Within HSE06 on r2SCAN+rVV10 geometries, Ba4Ti3O10 in the Ruddlesden-Popper structure ((001) thin film, biaxial strain ε = 0%, Fmm2 symmetry) (remark: not checked against measurements) is found to have a theoretical energy band gap of 3.75 eV. ZrO2:Zn (Pca2₁, 3.12% cation-site substitution, 1.56% of O sites vacant for charge balance) ((001) film, equibiaxial strain +2%, one SQS realization (Zr31ZnO63), lowest unconstrained path found for polarization switching in 32 f.u.) was studied in HSE06 on r2SCAN+rVV10 geometries, where its theoretical energy band gap (at the transition state) equals 5.21 eV. Within r2SCAN+rVV10, vacancy-compensated Tb-doped HfO2 (monoclinic, P21/c) with 18.8% Tb on cation sites and 4.69% vacancies on O sites (fully relaxed Hf26Tb6O61 supercell, one special quasi-random structure) (remark: not checked against measurements; 4f levels left out) is found to have a theoretical energy band gap (counting any defect levels) of 4.30 eV. Pca2₁ HfO2 with Y on 6.25% and Nb on 6.25% of the cation sites (in-plane cell vectors of the polar phase's (001) plane scaled by -2% biaxial strain, own orientation of lowest energy, one special quasi-random Hf28Y2Nb2O64 cell) was studied in HSE06 on r2SCAN+rVV10 geometries (remark: not checked against measurements), where its theoretical energy band gap (counting any defect levels) equals 4.67 eV.